At the MACE-MPA-0 (machine-learned potential) level, the neutral N vacancy (V_N) (site 2 of 3) in orthorhombic CHf3N3Zr (Pmm2) (32-atom supercell, elemental reference states) shows a formation energy of 3.68 eV.
According to SevenNet-l3i5+D3(BJ) (machine-learned potential), the neutral N vacancy (V_N) in gallium nitride (supercell size: 36 atoms, chemical potential limit: Ga-rich) has a formation energy of 3.70 eV.
At the MACE-MPA-0 (machine-learned potential) level, the neutral Se vacancy (V_Se) (next to 2 Mo and 1 Ta) in orthorhombic Mo2Se8TaW (Pmm2) (24-atom supercell, elemental reference states) (remark: doubtful: it includes the strain energy of another functional's geometry) shows a formation energy of 2.17 eV.
At the PBE level, the neutral Li vacancy (V_Li) (site 2 of 2) in rhombohedral ordered LiTa0.5Nb0.5O3 (R3) (40-atom supercell, elemental reference states) shows a formation energy of 4.97 eV.
According to PW91, the neutral Si vacancy (V_Si) (site 1 of 4) in trigonal ordered Sn0.2Si0.8C (P3m1) (30-atom supercell, elemental reference states) (remark: doubtful: it includes the strain energy of another functional's geometry) has a formation energy of 6.78 eV.
At the LDA level, the neutral Nb vacancy (V_Nb) in rhombohedral CNNb2 (R-3m) (28-atom supercell, elemental reference states) shows a formation energy of 3.01 eV.
At the PBEsol level, a neutral interstitial H atom (H_i) in orthorhombic indium(I) chloride (Cmcm) (supercell size: 24 atoms, chemical potential limit: In-rich) shows a formation energy of 1.38 eV.
According to PET-OMat-S (machine-learned potential), the neutral N vacancy (V_N) (next to 4 Hf and 2 Zr) in tetragonal ordered Zr0.5Hf0.5N (P4/mmm) (32-atom supercell, elemental reference states) has a formation energy of 3.39 eV.
At the r2SCAN level, the neutral Pt vacancy (V_Pt) in hexagonal BaPtSb (P-6m2) (24-atom supercell, elemental reference states) shows a formation energy of 1.18 eV.
At the r2SCAN+rVV10 level, a neutral Li-on-Mg antisite (site 7 of 7) in LiMg14Sn (Amm2) (32-atom cell, from the pure elements) shows a formation energy of -0.18 eV.
According to PBEsol, the neutral Ga vacancy (V_Ga) (site 3 of 4) in trigonal AlGa2P3 (P3m1) (48-atom supercell, elemental reference states) (remark: doubtful) has a formation energy of 4.21 eV.
According to PBEsol, a neutral Te-on-In antisite in chalcopyrite LiInTe2 (I-42d) (32-atom cell, from the pure elements) has a formation energy of 2.41 eV.
According to r2SCAN, a neutral Mo-on-Nb antisite defect (Mo_Nb) in hexagonal MoN2Nb (P-6m2) (48-atom supercell, elemental reference states) has a formation energy of 1.81 eV.
At the SevenNet-0 (machine-learned potential) level, a neutral Y-on-Nb antisite defect (Y_Nb) (site 1 of 2) in monoclinic LaNb2O8Y (C2) (24-atom supercell, elemental reference states) shows a formation energy of 2.82 eV.
According to PBE, the neutral Ti vacancy (V_Ti) in tetragonal ordered Hf0.5Ti0.5N (P4/mmm) (32-atom supercell, elemental reference states) has a formation energy of 2.31 eV.
According to rev-vdW-DF2, the neutral O vacancy (V_O) in O3-NaO2Sc (R-3m) (28-atom supercell, elemental reference states) (remark: doubtful: it includes the strain energy of another functional's geometry) has a formation energy of 7.11 eV.
At the PBE level, the neutral Hf vacancy (V_Hf) in orthorhombic AlC4Hf2Ti (Pmmm) (32-atom supercell, elemental reference states) (remark: doubtful: it includes the strain energy of another functional's geometry) shows a formation energy of 8.46 eV.
At the PET-MAD-S 1.6 (machine-learned potential) level, a neutral interstitial H atom (H_i) in trigonal Al3N2P (P3m1) (24-atom supercell, elemental reference states) shows a formation energy of 0.85 eV.
According to PET-OMat-S (machine-learned potential), the neutral Ta vacancy (V_Ta) in orthorhombic N2TaW (Pmm2) (32-atom supercell, elemental reference states) has a formation energy of 0.73 eV.
According to PET-MAD-S 1.6+D3(BJ) (machine-learned potential), a neutral Se-on-S antisite defect (Se_S) in hexagonal ordered AlSe0.5S0.5 (P-6m2) (32-atom supercell, elemental reference states) has a formation energy of 0.49 eV.
According to r2SCAN, a neutral Ca-on-Zn antisite defect (Ca_Zn) in tetragonal BiCaFZn (P4/nmm) (32-atom supercell, elemental reference states) has a formation energy of -0.83 eV.
At the LDA level, a neutral Li-on-Ga antisite defect (Li_Ga) in cubic GaLiMg2 (Fm-3m) (32-atom supercell, elemental reference states) shows a formation energy of 0.56 eV.
According to MACE-MPA-0 (machine-learned potential), the neutral Na vacancy (V_Na) in tetragonal AuNa2 (I4/mcm) (supercell size: 24 atoms, chemical potential limit: Na-rich) has a formation energy of 0.61 eV.
According to SCAN, neutral interstitial B (B_i) in cubic yttrium hexaboride (Pm-3m) (supercell size: 28 atoms, chemical potential limit: Y-rich) (remark: doubtful: it includes the strain energy of another functional's geometry) has a formation energy of 4.38 eV.